## Pd₃Pt₄Sb (#139), (100) surface, 6.0 Å film
DFT-r2SCAN results
electronic DOS in a window of about ±0.2 eV centered on the Fermi energy: 1.015 states/eV per atom